First-principles data

* α-cristobalite SiO2(101) with 4.9 single silanols per nm², band of the O-H stretch of weakly hydrogen-bonded OH bonded to Si (the lower in wavenumber of 2 such; 2 modes per cell) at the reacting site before the step O-H* + HfCp2Me2 → O-Hf(C5H5)2Me* + CH4, 1.6 nm² cell: r²SCAN+rVV10 (remark: such values missed their lab check in r2SCAN+rVV10) intensity-weighted average harmonic wavenumber 3697 cm⁻¹, harmonic wavenumber after deuteration (H → D) 2693 cm⁻¹
* AlN(10$\bar{1}$0) slab with a single H adsorbed on every top-layer N and a single OH on every top-layer Al, band of the O-H stretch of weakly hydrogen-bonded OH bonded to Al (one mode per cell) at the reacting site after the step O-H* + Hf(NMe2)4 → O-Hf(NMe2)3* + HNMe2, A$_{cell}$ = 0.9 nm²: r²SCAN+rVV10 (remark: noisy force constants; the product may have lower forms) harm. freq. 3802 cm⁻¹, harmonic wavenumber after deuteration (H → D) 2768 cm⁻¹
* amorphous InGaZnO$_4$ with 6.9 OH/nm², band of the Al-O stretch of O bonded to Al, Ga and In (mixed with the Ga-O stretch of O bonded to Al, Ga and In; the higher in wavenumber of 2 such; one mode per cell) at the reacting site after the step O-H* + O-AlMe2* → (O)2AlMe* + CH4 (earlier: AlMe3 monomer binds at O-H and loses Me as CH4), A$_{cell}$ = 1.2 nm²: PBEsol (remark: such values missed their lab check in r2SCAN+rVV10; one small patch, and a learned potential made the glass; another conformer than in r2SCAN+rVV10; the product may have lower forms) harm. freq. 747 cm⁻¹
* Mo(110) with no preadsorbed species, band of the bend of SiH bonded to three Mo (the lower in wavenumber of 2 such; one mode per cell) at the reacting site before the step SiH3* → SiH2* + H* (earlier: SiH4 dissociates at its bond to H), A$_{cell}$ = 1.1 nm²: rev-vdW-DF2 (remark: such values missed their lab check in r2SCAN+rVV10) harm. freq. 480 cm⁻¹
* bare Rh(111), band of the C-H stretch of CH3 bonded to N (the higher in wavenumber of 2 such; 2 modes per cell) at the reacting site after the step SiMe3(NMe2) → SiMe3* + NMe2*, 1.0 nm² cell: rev-vdW-DF2 (remark: such values missed their lab check in r2SCAN+rVV10; the product may have lower forms) intensity-weighted average harmonic wavenumber 2914 cm⁻¹
* (SH + H)/Ge(100)-(2×1) with one pair on every dimer and all pairs oriented alike along the row, band of the bend of GeH bonded to three Ge (8 modes per cell) at the reacting site before the step S-H* + HfCl4 → S-HfCl3* + HCl, A$_{cell}$ = 1.3 nm²: r²SCAN+rVV10 intensity-weighted average harmonic wavenumber 548 cm⁻¹, harmonic wavenumber after deuteration (H → D) 391 cm⁻¹
* β-Si3N4(0001) with 6.0 NH2 and 6.0 NH per nm², band of the antisymmetric Si-N stretch of NH bonded to two Si (2 modes per cell) at the reacting site after the step N-H* + HfI4 → N-HfI3* + HI, 1.5 nm² cell: rev-vdW-DF2 (remark: such values missed their lab check in r2SCAN+rVV10; the product may have lower forms) intensity-weighted average harmonic wavenumber 932 cm⁻¹
* Ru(0001) with 0.25 ML of O in hcp hollows, (2×2), band of the antisymmetric deformation of CH3 bonded to N (mixed with the umbrella of CH3 bonded to N; the 3rd highest in wavenumber of 3 such; one mode per cell) at the reacting site after the step SiMe3(NMe2) → SiMe3* + NMe2*, A$_{cell}$ = 1.0 nm²: rev-vdW-DF2 (remark: such values missed their lab check in r2SCAN+rVV10; the product may have lower forms) harm. freq. 1297 cm⁻¹
* (001) facet of monoclinic HfO$_2$ hydroxylated to 7.6 bridging OH sites per nm², band of the antisymmetric Hf-O stretch of O bonded to three Hf (the 2nd highest in wavenumber of 3 such; one mode per cell) at the reacting site before the step O-H* + (O)2HfCl2* → (O)3HfCl* + HCl (earlier: HfCl4 binds at O-H and loses Cl as HCl, then the grafted group loses Cl as HCl to another O-H; one surface proton had also moved), A$_{cell}$ = 1.1 nm²: rev-vdW-DF2 (remark: such values missed their lab check in r2SCAN+rVV10) harm. freq. 629 cm⁻¹
* (2×1) Si(001) with H termination everywhere else, band of the Si-Si stretch of SiH3 bonded to Si (mixed with the motion of the slab's own bonds; one mode per cell) at the reacting site after the step SiH3Cl(g) → SiH3* + Cl* (at the two atoms of one dimer (bare Si and bare Si)), A$_{cell}$ = 2.4 nm²: r²SCAN+rVV10 (remark: the product may have lower forms) harm. freq. 474 cm⁻¹, harmonic wavenumber after deuteration (H → D) 464 cm⁻¹
* hexagonal La2O3 (P-3m1), vacancy of La next to interstitial H, charge -2, C1 but nearly Cs symmetry, local vibrational mode: the highest of 3, mainly a stretch of O-H: RPBE at r²SCAN's lattice harm. freq. 3666 cm⁻¹
* wurtzite GaN (P63mc), Al on Ga's site next to interstitial N, charge +3, C3v symmetry, local vibrational mode: the highest of 6, mainly a stretch of N-N: PBEsol at r²SCAN's lattice harmonic mode frequency ω (72-site supercell, Brillouin zone sampled at one point) 2072 cm⁻¹
* Ir(111) with no preadsorbed species, band of the up-and-down vibration of H bonded to three Ir (one mode per cell) at the reacting site before the step NMe2* + H* → HNMe2 (earlier: HNMe2 dissociates at a bond to H), A$_{cell}$ = 1.0 nm²: r²SCAN+rVV10 (remark: such values missed their lab check in r2SCAN+rVV10) harm. freq. 1200 cm⁻¹, harmonic wavenumber after deuteration (H → D) 850 cm⁻¹
* bixbyite indium(III) oxide, N$_{\mathrm{O}}$–Ti$_{\mathrm{In}}$ center, charge 0, C1 symmetry, local vibrational mode: the highest of 3, mainly a stretch of Ti-N: HSE06 at r²SCAN's lattice (remark: its lab check passed, but had no case like this; the structure may be metastable in r2SCAN) harm. freq. 781 cm⁻¹
* α-Al$_2$O$_3$(0001) (hydroxylated, bridging OH: 15.3 nm⁻²), band of the symmetric Hf-O stretch of O bonded to two Al and Hf (mixed with the skeletal bend at Al bonded to six O; bend of OH bonded to two Al and Hf; one mode per cell) at the reacting site before the step O-H* + (O)2HfCl2* → (O)3HfCl* + HCl (earlier: HfCl4 binds at O-H and loses Cl as HCl, then the grafted group loses Cl as HCl to another O-H), A$_{cell}$ = 1.4 nm²: PBEsol (remark: such values missed their lab check in r2SCAN+rVV10) harm. freq. 849 cm⁻¹